| compound | symmetry | system | method | remark | result |
|---|---|---|---|---|---|
| YBi(PO4)2 | I-4m2 | fluorine replacing oxygen, site 8i at 0.17 0 0.66 | r2SCAN with HSE06 band edges | further charges may be stable | transition level above valence band (+1/-1) 4.04 eV; transition level below conduction band (+1/-1) 2.20 eV |
| Si2BAs | I-42d | neutral arsenic monovacancy, As-rich | DFT (r2SCAN) | - | unrelaxed formation energy 3.74 eV |
| cubic boron nitride | - | carbon–carbon complex (C_{B}–C_{N}) | hybrid DFT (HSE06) | at or just beyond a band edge in HSE06 | transition level above valence band (0/-2) 5.92 eV; transition level below conduction band (0/-2) -0.13 eV |
| MgCdTe2(10-10) | P3m1 | MgTe-terminated, with CdTe beneath, from the bulk band edges | hybrid DFT (HSE06) | - | ionization potential 5.98 eV |
| Mg5(BO3)3F | Pnma | silicon replacing boron, site 8d at 0.07 0.58 0.04 | r2SCAN with HSE06 band edges | - | emission width at 300 K (hole capture at charge -1) 1.03 eV |
| Sr4Ti5Si4O22(001) | C2/m | terminated by 2 O, with Ti4O4 beneath, from the bulk band edges | DFT (r2SCAN) | - | ionization potential 8.50 eV |
| Ba3As2P4O16 | C2/c | carbon replacing oxygen, site 8f at 0.16 0.43 0.34 | r2SCAN with HSE06 band edges | - | zero phonon line (hole capture at charge -1) 3.29 eV; relaxation energy (hole capture at charge -1) 2.14 eV; mean phonon energy (hole capture at charge -1) 34 meV; lower bound on the Huang Rhys factor (hole capture at charge -1) 63.1; classical barrier to nonradiative capture (hole capture at charge -1) 0.15 eV; emission peak if radiative (hole capture at charge -1) 1.15 eV |
| D0a Cu3Al | - | Mg in dilute solid solution | DFT (r2SCAN) | it replaces Al | heat of solution at saturation 0.27 eV; change of volume 3.1 Å³ per solute atom |
| wurtzite magnesium telluride | P63mc | tellurium self-interstitial | r2SCAN+rVV10 with HSE06 band edges | - | unpaired electrons (charge +2) 0.00; unpaired electrons (charge +1) 1; unpaired electrons (charge 0) 0.00; unpaired electrons (charge -2) 0.00 |
| Ag2FeGeSe4(010) | Pmn21 | Ag2Se2-terminated, with FeGeSe beneath | DFT (r2SCAN) | - | moment within spheres of topmost atoms (Fe) 3.32 μB |
| double perovskite La2CoFeO6(10-11) | R-3 | terminated by half a layer of Co, with O beneath, from the bulk band edges | r2SCAN+U | - | electron affinity 2.50 eV |
| two-layer pseudowollastonite (calcium metasilicate) | - | (110) surface, terminated by half a layer of CaO2, with O, CaSiO, O, O, CaSi and 2 O beneath | DFT (r2SCAN) | - | computed gap at face 4.12 eV |
| In2O3 (indium oxide) | - | boron interstitial migration, bixbyite, q = +3 | hybrid DFT (HSE06) | this method missed its lab check | migration barrier (in all three dimensions) 1.92 eV |
| Sr2Ti2As2OF2 | I4/mmm | (101) surface, ending in TiO over Sr, from the bulk band edges | DFT (r2SCAN) | - | ionization potential 2.30 eV |
| alpha-quartz silica | - | oxygen monovacancy | DFT (r2SCAN) | at or just beyond a band edge in HSE06 | transition level above valence band (-1/-2) 7.24 eV |
| K2NaCo(CN)6 | P21/c | (001) surface, ending in N over K and C | DFT (r2SCAN) | - | surface energy 0.29 J/m2 |